Calculated properties

* NaCa₆Mn₇Te₁₄ (space group P-3), double counting: fixed, bands: r2scan, kelvin: 600: r2SCAN+DMFT at 600 K with a fixed double counting, paramagnetic PM-state E_gap (DMFT) 0.0 eV, maximum persistent local moment μ_loc (one Cartesian component, paramagnetic DMFT) 4.51 μB, largest instantaneous local magnetic moment along one axis from DMFT 4.56 μB
* CaFeAs₂ (space group P2₁/m), double counting: fixed, kelvin: 600: PBEsol+DMFT at 600 K with a fixed double counting, paramagnetic PM-state E_gap (DMFT) 0.0 eV, DMFT mass enhancement 1.60, γ_DMFT per f.u. 8.3 mJ/(mol K²), maximum persistent local moment μ_loc (one Cartesian component, paramagnetic DMFT) 0.60 μB, largest instantaneous local magnetic moment along one axis from DMFT 1.87 μB
* Na₃Fe₂IrAs₃ (space group Pmmn), double counting: fixed, bands: r2scan, kelvin: 600: r2SCAN+DMFT at 600 K with a fixed double counting, paramagnetic PM-state E_gap (DMFT) 0.0 eV, maximum persistent local moment μ_loc (one Cartesian component, paramagnetic DMFT) 1.07 μB, largest instantaneous local magnetic moment along one axis from DMFT 2.10 μB
* Fe₂Sn₁₃ (space group P-1): r2SCAN+DMFT at 600 K with a fixed double counting, paramagnetic PM-state E_gap (DMFT) 0.0 eV, DMFT mass enhancement 1.24, γ_DMFT per f.u. 21.3 mJ/(mol K²), largest instantaneous local magnetic moment along one axis from DMFT 1.78 μB, maximum persistent local moment μ_loc (one Cartesian component, paramagnetic DMFT) 0.41 μB
* Ba₃Fe₄Zn₂As₄P₂ (space group I-4m2): PBEsol+DMFT at 600 K with a fixed double counting, paramagnetic PM-state E_gap (DMFT) 0.0 eV, largest instantaneous local magnetic moment along one axis from DMFT 2.73 μB, maximum persistent local moment μ_loc (one Cartesian component, paramagnetic DMFT) 2.50 μB
* Y₃V₄Ni₂ (space group Fddd), u: 4.2, double counting: fixed, bands: pbesol, kelvin: 600: PBEsol+DMFT at 600 K with U = 4.2 eV and a fixed double counting, paramagnetic PM-state E_gap (DMFT) 0.0 eV, DMFT mass enhancement 1.48, γ_DMFT per f.u. 36.2 mJ/(mol K²), maximum persistent local moment μ_loc (one Cartesian component, paramagnetic DMFT) 0.79 μB, largest instantaneous local magnetic moment along one axis from DMFT 2.18 μB
* Sr4CaTi4VN10 (space group P21/m), double counting: following, bands: pbesol, kelvin: 600: PBEsol+DMFT at 600 K, paramagnetic PM-state E_gap (DMFT) 0.0 eV, DMFT mass enhancement 1.39, γ_DMFT per f.u. 5.0 mJ/(mol K²), maximum persistent local moment μ_loc (one Cartesian component, paramagnetic DMFT) 0.33 μB, largest instantaneous local magnetic moment along one axis from DMFT 1.64 μB
* CoPd₃S₄ (space group P4₂/m), double counting: fixed, bands: pbesol, kelvin: 600: PBEsol+DMFT at 600 K with a fixed double counting, paramagnetic PM-state E_gap (DMFT) 0.3 eV, maximum persistent local moment μ_loc (one Cartesian component, paramagnetic DMFT) 1.09 μB, largest instantaneous local magnetic moment along one axis from DMFT 1.48 μB
* Li₈LuScTi₄Te₁₃ (space group P3m1), double counting: fixed, bands: r2scan, kelvin: 600: r2SCAN+DMFT at 600 K with a fixed double counting, paramagnetic PM-state E_gap (DMFT) 0.0 eV, maximum persistent local moment μ_loc (one Cartesian component, paramagnetic DMFT) 0.73 μB, largest instantaneous local magnetic moment along one axis from DMFT 1.65 μB
* VMn₃Al₂ (space group P-3m1), double counting: fixed, bands: r2scan, kelvin: 600: r2SCAN+DMFT at 600 K with a fixed double counting, paramagnetic PM-state E_gap (DMFT) 0.0 eV, maximum persistent local moment μ_loc (one Cartesian component, paramagnetic DMFT) 2.10 μB, largest instantaneous local magnetic moment along one axis from DMFT 2.67 μB
* MgPd₆Ga₈ (space group R-3): PBEsol+DMFT at 600 K with a fixed double counting, paramagnetic PM-state E_gap (DMFT) 0.0 eV, DMFT mass enhancement 1.01, γ_DMFT per f.u. 10.4 mJ/(mol K²), largest instantaneous local magnetic moment along one axis from DMFT 0.71 μB, maximum persistent local moment μ_loc (one Cartesian component, paramagnetic DMFT) 0.01 μB
* LaPdSb₃ (space group Pbcm): PBEsol+DMFT at 600 K with a fixed double counting, paramagnetic PM-state E_gap (DMFT) 0.0 eV, DMFT mass enhancement 1.00, γ_DMFT per f.u. 3.4 mJ/(mol K²), largest instantaneous local magnetic moment along one axis from DMFT 0.73 μB, maximum persistent local moment μ_loc (one Cartesian component, paramagnetic DMFT) 0.00 μB
* Co₅Ni (space group P-3m1), double counting: fixed, bands: r2scan, kelvin: 600: r2SCAN+DMFT at 600 K with a fixed double counting, paramagnetic PM-state E_gap (DMFT) 0.0 eV, maximum persistent local moment μ_loc (one Cartesian component, paramagnetic DMFT) 0.98 μB, largest instantaneous local magnetic moment along one axis from DMFT 1.64 μB
* IrV2O6 (space group P321), double counting: following, bands: r2scan, kelvin: 600: r2SCAN+DMFT at 600 K, paramagnetic PM-state E_gap (DMFT) 0.0 eV, maximum persistent local moment μ_loc (one Cartesian component, paramagnetic DMFT) 0.86 μB, largest instantaneous local magnetic moment along one axis from DMFT 1.60 μB
* LiCo3C (space group Pm-3m), double counting: fixed, bands: pbesol, kelvin: 600: PBEsol+DMFT at 600 K with a fixed double counting, paramagnetic PM-state E_gap (DMFT) 0.0 eV, DMFT mass enhancement 2.35, γ_DMFT per f.u. 59.8 mJ/(mol K²), maximum persistent local moment μ_loc (one Cartesian component, paramagnetic DMFT) 0.56 μB, largest instantaneous local magnetic moment along one axis from DMFT 1.50 μB
* CoTi₂N₂ (space group P4/nmm), j: 0.3, double counting: fixed, bands: r2scan, kelvin: 600: r2SCAN+DMFT at 600 K with J = 0.3 eV and a fixed double counting, paramagnetic PM-state E_gap (DMFT) 0.0 eV, maximum persistent local moment μ_loc (one Cartesian component, paramagnetic DMFT) 0.59 μB, largest instantaneous local magnetic moment along one axis from DMFT 1.42 μB
* KCo₃Ru₄O₁₂ (space group Im-3), double counting: fixed, kelvin: 600: r2SCAN+DMFT at 600 K with a fixed double counting, paramagnetic PM-state E_gap (DMFT) 0.0 eV
* MnPd₄Ag (space group P4/mmm), double counting: fixed, bands: r2scan, kelvin: 600: r2SCAN+DMFT at 600 K with a fixed double counting, paramagnetic PM-state E_gap (DMFT) 0.0 eV, maximum persistent local moment μ_loc (one Cartesian component, paramagnetic DMFT) 4.10 μB, largest instantaneous local magnetic moment along one axis from DMFT 4.19 μB
* CrIr₂MoO₁₀ (space group P1), double counting: following, bands: pbesol, kelvin: 600: PBEsol+DMFT at 600 K, paramagnetic PM-state E_gap (DMFT) 0.0 eV, long-time μ_loc (DMFT) 2.05 μB, instantaneous local moment from dynamical mean-field theory 2.54 μB
* Mg₂ZrCrC₂N₂ (space group P6₃/mmc), double counting: fixed, bands: pbesol, kelvin: 600: PBEsol+DMFT at 600 K with a fixed double counting, paramagnetic PM-state E_gap (DMFT) 0.0 eV, DMFT mass enhancement 2.14, γ_DMFT per f.u. 8.2 mJ/(mol K²), maximum persistent local moment μ_loc (one Cartesian component, paramagnetic DMFT) 0.72 μB, largest instantaneous local magnetic moment along one axis from DMFT 2.00 μB
* Co₄Pd₁₂S₇ (space group I-43m), double counting: fixed, bands: pbesol, kelvin: 600: PBEsol+DMFT at 600 K with a fixed double counting, paramagnetic PM-state E_gap (DMFT) 0.0 eV, DMFT mass enhancement 1.58, γ_DMFT per f.u. 96.0 mJ/(mol K²), maximum persistent local moment μ_loc (one Cartesian component, paramagnetic DMFT) 0.66 μB, largest instantaneous local magnetic moment along one axis from DMFT 1.61 μB
* Hf₂Ni₉Ge (space group P4/mmm), double counting: fixed, bands: pbesol, kelvin: 600: PBEsol+DMFT at 600 K with a fixed double counting, paramagnetic PM-state E_gap (DMFT) 0.0 eV, DMFT mass enhancement 1.27, γ_DMFT per f.u. 5.3 mJ/(mol K²), maximum persistent local moment μ_loc (one Cartesian component, paramagnetic DMFT) 0.04 μB, largest instantaneous local magnetic moment along one axis from DMFT 1.01 μB
* B2 VRu, double counting: fixed, bands: r2scan, kelvin: 600: r2SCAN+DMFT at 600 K with a fixed double counting, paramagnetic PM-state E_gap (DMFT) 0.0 eV, DMFT mass enhancement 1.30, γ_DMFT per f.u. 9.5 mJ/(mol K²), maximum persistent local moment μ_loc (one Cartesian component, paramagnetic DMFT) 0.40 μB, largest instantaneous local magnetic moment along one axis from DMFT 1.86 μB [experiment: VRu (CsCl type, Pm-3m): band gap = 0 eV (a metal, no gap)]
* LaTiN₂ (space group P4/nmm), double counting: fixed, bands: pbesol, kelvin: 600: PBEsol+DMFT at 600 K with a fixed double counting, paramagnetic PM-state E_gap (DMFT) 0.0 eV, DMFT mass enhancement 1.05, γ_DMFT per f.u. 3.3 mJ/(mol K²), maximum persistent local moment μ_loc (one Cartesian component, paramagnetic DMFT) 0.07 μB, largest instantaneous local magnetic moment along one axis from DMFT 1.39 μB
* NiPd₂Cu (space group Fm-3m), double counting: fixed, bands: r2scan, kelvin: 600: r2SCAN+DMFT at 600 K with a fixed double counting, paramagnetic PM-state E_gap (DMFT) 0.0 eV, maximum persistent local moment μ_loc (one Cartesian component, paramagnetic DMFT) 0.72 μB, largest instantaneous local magnetic moment along one axis from DMFT 1.05 μB
* NbMnB (space group P-62m): PBEsol+DMFT at 600 K with a fixed double counting, paramagnetic PM-state E_gap (DMFT) 0.0 eV, DMFT mass enhancement 1.30, γ_DMFT per f.u. 4.1 mJ/(mol K²), largest instantaneous local magnetic moment along one axis from DMFT 1.89 μB, maximum persistent local moment μ_loc (one Cartesian component, paramagnetic DMFT) 0.25 μB
* ScTiMn4 (space group R3m), double counting: fixed, bands: r2scan, kelvin: 600: r2SCAN+DMFT at 600 K with a fixed double counting, paramagnetic PM-state E_gap (DMFT) 0.0 eV, maximum persistent local moment μ_loc (one Cartesian component, paramagnetic DMFT) 1.10 μB, largest instantaneous local magnetic moment along one axis from DMFT 2.39 μB
* MnAg₂Au₂ (space group C2/m), double counting: fixed, bands: r2scan, kelvin: 600: r2SCAN+DMFT at 600 K with a fixed double counting, paramagnetic PM-state E_gap (DMFT) 0.0 eV, maximum persistent local moment μ_loc (one Cartesian component, paramagnetic DMFT) 3.86 μB, largest instantaneous local magnetic moment along one axis from DMFT 3.95 μB
* MgVN₂ (space group R-3m), double counting: following, bands: r2scan, kelvin: 600: r2SCAN+DMFT at 600 K, paramagnetic PM-state E_gap (DMFT) 0.0 eV, DMFT mass enhancement 1.41, γ_DMFT per f.u. 8.5 mJ/(mol K²), maximum persistent local moment μ_loc (one Cartesian component, paramagnetic DMFT) 0.33 μB, largest instantaneous local magnetic moment along one axis from DMFT 1.64 μB
* CrNiSi (space group Pnma), double counting: fixed, bands: pbesol, kelvin: 600: PBEsol+DMFT at 600 K with a fixed double counting, paramagnetic PM-state E_gap (DMFT) 0.0 eV, maximum persistent local moment μ_loc (one Cartesian component, paramagnetic DMFT) 2.73 μB, largest instantaneous local magnetic moment along one axis from DMFT 3.20 μB
* ZrFeSi (space group P-62m), double counting: fixed, bands: pbesol, kelvin: 600: PBEsol+DMFT at 600 K with a fixed double counting, paramagnetic PM-state E_gap (DMFT) 0.0 eV, DMFT mass enhancement 2.30, γ_DMFT per f.u. 11.9 mJ/(mol K²), maximum persistent local moment μ_loc (one Cartesian component, paramagnetic DMFT) 0.93 μB, largest instantaneous local magnetic moment along one axis from DMFT 1.95 μB
* Cr₂InC (space group P6₃/mmc), double counting: fixed, bands: pbesol, kelvin: 600: PBEsol+DMFT at 600 K with a fixed double counting, paramagnetic PM-state E_gap (DMFT) 0.0 eV, DMFT mass enhancement 2.10, γ_DMFT per f.u. 29.5 mJ/(mol K²), maximum persistent local moment μ_loc (one Cartesian component, paramagnetic DMFT) 1.00 μB, largest instantaneous local magnetic moment along one axis from DMFT 2.26 μB